Calculated properties

When PbMg (space group Pmma) (uniaxial strain ∥ [010]: +2%, transverse dimensions constant) is calculated with PBEsol, the average nearest-neighbor distance is 3.220 angstrom, the d_min(Mg–first shell) is 3.220 angstrom and the longest Mg bond length in the first coordination shell is 3.843 angstrom.